[GGA-PBEsol] delafossite CuYO2 [R-3m, No. 166]: lowest optical-branch frequency at the BZ center (negative for an imaginary mode) = 123.4 cm⁻¹, average high-frequency dielectric constant = 5.062, static refractive index n(0) averaged over directions = 2.250, Δn (n_e − n_o) = -0.136
[GGA-PBEsol] monoclinic strontium triarsenide [C2/m, No. 12] (remark: doubtful: the gap is so narrow that the bands may be crossed or inverted): calculated direct gap E_g,dir = 0.383 eV
[r²SCAN] trigonal CdAgLaSb2 [P3m1, No. 156], at a pressure of 2 GPa: calculated direct gap E_g,dir = 0.902 eV
[SCAN+rVV10] LaTaN2Se [P4mm]: V/N = 18.8 A^3/atom
[r²SCAN] Y2Cu3Ga [Cm]: bulk resistivity at room temperature = 52.6 μΩ·cm
[r²SCAN] rhombohedral AlZnSr2 [R3m, No. 160] (remark: doubtful): c-axis unscreened plasma energy = 2.815 eV
[r²SCAN] rhombohedral Al2Ga3N4Sb [R3m, No. 160]: mass per unit volume = 5.170 g cm⁻³, avg. NN distance r_NN = 1.993 Å, unit-cell parameter a = 3.134 Å, lattice constant c = 49.95 Å, average Sb-site bond length (4 nearest neighbors) = 3.025 Å
[HSE] monoclinic GaIn3AsN2Sb [Cm, No. 8]: calculated band gap = 0.00 eV
[GGA-PBEsol] rhombohedral Mn2SrBa2O8 [R-3m, No. 166], biaxially strained by +1.5% in the (0001) plane, cell otherwise fixed: magnetic moment = 0.31 μB per atom
[GGA-PBEsol] trigonal In4NAs3 [P3m1, No. 156], at a pressure of 3 GPa (remark: without LO-TO splitting): highest phonon wavenumber at q = 0 (without LO–TO splitting) = 504 cm⁻¹
[HSE12s] hexagonal Al2Ti6As [P-62m, No. 189]: calculated band gap = 0.00 eV
[HSE] cubic ZnAgPdHf [F-43m, No. 216] (remark: without LO-TO splitting): highest phonon wavenumber at q = 0 (without LO–TO splitting) = 154 cm⁻¹